{"formula": "hydroxylated α-cristobalite SiO2(101) surface with a single-silanol density of 4.9 OH/nm²", "case": "etch step (*O)2(*S)SiF + HF(g) + NH3(g) → (*O)(*S)SiF2 + *OH + NH3(g) (HF breaking the Si-O back bond, with NH3 as the proton's relay; S in place of one of the site's O neighbours), 1.63 nm² cell", "xc": "ωB97M-V//r2SCAN+rVV10", "remark": "not checked against measurements; the product is barely a minimum", "energy of the adsorbed product state with respect to the separated reactants [eV]": -0.44}
{"formula": "2H-aluminum nitride", "case": "gallium atom occupying an aluminum lattice site next to a nitrogen vacancy, charge -2, spin 1/2, about Cs symmetry, nucleus: N with 4 Al at 1.86 to 1.94 Å, 3.55 Å from the atom with the most spin, mean of 2 alike", "xc": "PBEsol on HSE06 geometries", "isotropic part of the nitrogen-14 hyperfine tensor [MHz]": 25.3, "¹⁴N anisotropic hyperfine constant b (A∥ = a + 2b) [MHz]": 2.18, "¹⁴N quadrupole coupling constant e²qQ/h [MHz]": -0.22, "spin-up minus spin-down electron count in the atom's Voronoi cell [electrons]": 0.054}
{"formula": "N vacancy near the interface of SiO2 on polar Al0.25Ga0.75N surfaces", "case": "5.9 Å into the Al0.25Ga0.75N from interface 2, the N face, (000-1), of Al0.25Ga0.75N against SiO2, at a site bonded to 2 Al + 2 Ga", "xc": "HISS", "remark": "one site in one model; the same calculation in HSE06 missed its lab check", "thermodynamic charge-state transition energy (+1/0) from the valence band top of Al0.25Ga0.75N [eV]": 3.80, "thermodynamic charge-state transition energy (0/-1) from the valence band top of Al0.25Ga0.75N [eV]": 3.90}
{"formula": "initially bare W(110), after adsorbing 7.1 I per nm²", "case": "0.85 nm² cell", "xc": "r2SCAN+rVV10", "remark": "this method missed its lab check on level shifts", "WF [eV]": 3.92, "Δφ vs. the unmodified surface [eV]": -1.01}
{"formula": "Al2SbAs", "sg": "P-4m2", "case": "interstitial B, an ordered alloy", "xc": "r2SCAN+rVV10", "Bader charge on B for defect charge state q = +1 [e]": -0.94, "Bader charge on B for defect charge state q = 0 [e]": -1.10, "Bader charge on B for defect charge state q = -1 [e]": -1.29}
{"formula": "tetragonal rutile tin dioxide", "case": "scandium atom occupying a tin lattice site, charge 0, spin 1/2, about Cs symmetry, nucleus: O with 2 Sn at 2.16 to 2.18 Å and 1 Sc at 2.26 Å, with the most spin", "xc": "HSE06 hybrid DFT", "¹⁷O Fermi contact term [MHz]": -50.5, "¹⁷O dipolar hyperfine coupling T (A∥ = a_iso + 2T) [MHz]": -129, "eQV_zz/h at the ¹⁷O nucleus [MHz]": -13.7, "nuclear quadrupole coupling asymmetry η": 0.34, "spin-up minus spin-down electron count in the atom's Voronoi cell [electrons]": 0.884, "PAW-sphere s spin population of the atom [electrons]": 0.013}
{"formula": "free-standing (111) slab of monoclinic (P21/c) ZrO2 with 6 cation layers", "case": "bare, doped with 1 Ti for Zr per 49 Å² cell, dopants in the second cation layer", "xc": "one-shot HSE06 on r2SCAN+rVV10 orbitals and geometries", "remark": "not checked against measurements", "doping reaction energy (reactant: rutile TiO2, by-product: monoclinic ZrO2) [eV per Ti]": 0.230}
{"formula": "orthorhombic silicon carbodiimide nitride", "sg": "#41", "case": "potassium atom occupying a silicon lattice site", "xc": "HSE06 hybrid DFT", "remark": "the host's gap may be too narrow", "(2−/3−) triple acceptor level above the valence band [eV]": 2.73, "(2−/3−) triple acceptor level below the conduction band [eV]": 3.05}
{"formula": "bare (10-10) face of GaN", "case": "Si atom (bonded to 3 H and N) of intact adsorbed SiH3(NiPr2), coverage 1.01 per nm²", "xc": "r2SCAN on r2SCAN+rVV10 geometries", "remark": "at best metastable, as a reacted form is lower", "ground-state q_Bader(Si) [e]": 2.71, "Q_Bader of Si (final state, incl. core-hole charge) [e]": 1.91, "core-hole-induced increase in the adsorbate's Bader electron count (overestimates CT)": 0.22}
{"formula": "amorphous mixed oxide of indium, gallium and zinc in the atomic proportions 2:3:1", "case": "Ga atom (bonded to 5 O; 3.21 Å from the defect) at an O vacancy holding two H (charge 0; as two H on metals; the missing O was bonded to 1 In and 2 Ga; nearest metals Ga at 1.8 Å, In at 2.2 Å, Ga at 2.4 Å, Ga at 3.4 Å and Ga at 3.8 Å)", "xc": "r2SCAN meta-GGA", "remark": "such values missed their lab check; a learned potential made the glass", "C_Q(⁷¹Ga) [MHz]": 18.1, "asymmetry parameter of the nuclear quadrupole interaction": 0.27}
{"formula": "C-type scandium oxide", "case": "aluminum atom occupying a scandium lattice site next to a fluorine atom occupying an oxygen lattice site, in its lowest form at each charge", "xc": "HSE06 hybrid DFT", "remark": "not checked against measurements", "P_min (q = +1, E_F at VBM), lowest principal value of the elastic dipole tensor P_ij (P > 0 for expansion) [eV]": -10.4, "intermediate principal component of the defect elastic dipole in charge state +1, Fermi energy at the valence-band maximum, positive for a defect that expands the host [eV]": -6.7, "most positive principal value of the elastic dipole tensor for charge state +1, Fermi level pinned at the VBM (positive for an expansive defect) [eV]": -5.2}
{"formula": "trigonal divanadium nitride", "sg": "#162", "case": "solute Hf atoms, rich limits set by the pure elements or spontaneous vacancies, ignoring other compounds", "xc": "PBEsol on r2SCAN geometries", "remark": "the same calculation in r2SCAN missed its lab check", "equilibrium activation energy for diffusion by the V vacancy mechanism, relative to its most stable site (V-rich limit) [eV]": 5.45, "activation energy for V-vacancy-mediated diffusion at equilibrium under N-rich conditions, referenced to the most stable site [eV]": 3.77}
{"formula": "hexagonal Ta2AlC", "sg": "#194", "case": "boron at an interstitial site, B takes a site of C and pushes that atom out, under 1 bar each of B2H6 and H2, if no compound forms", "xc": "r2SCAN meta-GGA", "remark": "not checked against measurements; the lowest interstitial has a host atom off its site, which may take a high barrier to reach; in the undisturbed crystal it would dissolve less, bind to vacancies more strongly and perhaps move faster; beyond the dilute limit, so only a formal value", "log₁₀ solubility of B (B/host atomic ratio) at 400 °C": -1.4, "log₁₀ solubility of B (B/host atomic ratio) at 800 °C": 1.1}
{"formula": "clean (0001) surface of ruthenium", "case": "surface Ru atom (bonded to 9 Ru, and to 2 C of the adsorbate; 0.1 Å above the adsorbate-free surface's top heavy atom) beside reacted Ru(EtCp)2 (rearranged), coverage 0.99 per nm²", "xc": "PBEsol ΔSCF on r2SCAN+rVV10 geometries", "remark": "its lab check passed, but had no case like this; other products may be lower", "E_B(Ru 3d5/2) (E_F = 0, calibrated to one experimental line) [eV]": 279.73, "Ru 3d5/2 core-level shift with respect to the substrate line [eV]": -0.26}
{"formula": "hexagonal La2O3", "sg": "P-3m1", "case": "Ge on La's site next to interstitial H, charge +2, C1 symmetry, local vibrational mode: the 3rd highest of 3 found about its light atoms, a bend or wag of H across its bond to O", "xc": "r2SCAN meta-GGA", "harmonic vibrational wavenumber [cm^-1]": 745, "harmonic frequency with ¹⁸O substituted for ¹⁶O at a nearby O site [cm^-1]": 740}
{"formula": "cubic IrAl", "sg": "#221", "case": "Ta substituting for Ir at the (110) antiphase boundary, with a shift of 1/2[1-11], after sliding sideways from the ideal structure", "xc": "RPBE on r2SCAN geometries", "remark": "not checked against measurements; the guest's magnetic state differs between sites", "segregation energy at the site closest to the fault plane (negative = bound) [eV]": -1.085}
{"formula": "amorphous In-Ga-Zn oxide (In:Ga:Zn = 3:2:1)", "case": "O atom (of a hydroxyl; neighbours In at 2.17 Å (which has 6 O), In at 2.19 Å (6 O), In at 2.34 Å (5 O); H at 0.992 Å; 0.99 Å from the defect) at interstitial H (charge -1; as a hydroxyl; nearest metals In at 2.5 Å, In at 2.6 Å, Ga at 2.6 Å, In at 2.6 Å and In at 2.8 Å)", "xc": "r2SCAN ΔSCF", "remark": "a learned potential made the glass; it may ionize in a larger cell; metals trap two of the electrons, and in HSE06 such forms are almost never as stable as charge +1; without the cell's charged background, about 0.2 eV higher per unit of positive charge", "XPS chemical shift ΔE_b of the O 1s level relative to its mean in the defect-free film [eV]": 1.01}
{"formula": "cubic ordered Mg0.125Zn0.875Se", "sg": "#216", "case": "platinum atom occupying a zinc lattice site, an ordered alloy, on the 4b site with 4 Se neighbours at a mean 2.47 Å", "xc": "DD-RSH-CAM", "r_min(Pt–Se), charge state q = -2 [angstrom]": 2.38, "Pt off-site displacement, q = -2 [angstrom]": 1.09}
{"formula": "Pd diffusion along the coincidence interface of Rh(111) with O-terminated α-quartz SiO2(0001)", "case": "matched at 13:4 surface cells, rotated by 13.9°, SiO2 strained by -1.5% and -1.5%", "xc": "r2SCAN meta-GGA", "remark": "this method missed its lab check; an idealized interface", "substitutional Pd energy relative to the most stable Pd site there [eV]": 0.00, "substitutional palladium–rhodium vacancy pair energy relative to the most stable palladium state there [eV]": 0.28, "ΔE of the Pd interstitial or interstitialcy vs. the most stable Pd configuration there [eV]": 0.83}
{"formula": "gas-phase AlH(CH3)2 + CH3C(O)OH ⟶ AlH(CH3C(O)O)(CH3) + CH4", "xc": "PBE0-D3(BJ)//ωB97X-D3(BJ)", "heat of reaction ΔH at 298 K [kJ mol⁻¹]": -214.2}
{"formula": "Zn-site-doped InGaZnO4 (R3m, Ta/(Ta + Zn) = 6.25 at.%, N_Ta = 7.7×10²⁰ cm⁻³)", "case": "crystal with Ga and Zn in separate layers, periodic array of neutral dopants, at the undoped r2SCAN lattice, site symmetry m, no spin-orbit coupling", "xc": "r2SCAN meta-GGA", "remark": "not checked against measurements", "impurity scattering potential for electrons (rms matrix element times cell volume) at q = 0.60 Å⁻¹ and 1.09 eV from the conduction band edge [eV Å³]": 27}
{"formula": "outward diffusion of O at the Si-terminated TaSi2(10-12) surface", "case": "the most weakly bound atom of an adsorbed layer of 9.8 O atoms/nm² (10 per cell), with the others left on the surface, from its most stable site up to 2.15 Å deep to that on the surface", "xc": "r2SCAN+rVV10 + harmonic transition-state theory on rescaled rev-vdW-DF2 geometries and vibrations", "remark": "not checked against measurements; a whole plane shifted sideways, so it may depend on the slab's size", "log₁₀ rate constant (s⁻¹) at 200 °C": -15.0, "log₁₀ rate constant (s⁻¹) at 300 °C": -10.1, "log₁₀ rate constant (s⁻¹) at 400 °C": -6.6}
{"formula": "W(CH3)6* dissociation into W(CH2)(CH3)5* and H* on the Si-terminated (112) surface of tetragonal WSi2 with 18.5 preadsorbed W atoms per nm²", "case": "1.24 nm² cell", "xc": "rev-vdW-DF2", "remark": "this method missed its lab check on clean surfaces' barriers; the layer is metastable; only an estimate, as no saddle converged; further bonds break past the saddle", "apparent activation energy relative to the gas-phase reactant [eV]": -4.76}
{"formula": "substitutionally Te-doped Σ9 (221)[1-10] symmetric tilt boundary in fcc Cu", "case": "one Te atom per 0.39 nm² of boundary, pulled along its normal at 0 K with the lateral lattice held, 80-site bicrystal 5.1 Å across at its narrowest with boundaries 12 Å apart", "xc": "r2SCAN meta-GGA", "remark": "less sure, as a step didn't converge; a rearranged structure's, as it gave way in part first, so it may depend much on the loading steps", "mean lateral stress at the highest normal stress, tension positive [GPa]": 9.2, "in-plane shear stress on the boundary at peak normal stress [GPa]": 0.5}